With r2SCAN-D4//ωB97X-D3(BJ), we obtain for gaseous OsCl4⁺ (doublet, cation of: osmium tetrachloride) a ΔE_elec (quartet − doublet) of 0.16 eV. Calculations on gaseous Mo(C4H6)(CO)⁻ (doublet, anion of: (butadiene)(carbonyl)molybdenum) with B2GP-PLYP-D3(BJ)//ωB97X-D3(BJ) (remark: a ground state's spin is unsure) yield a ΔE_elec (quartet − doublet) of 0.53 eV.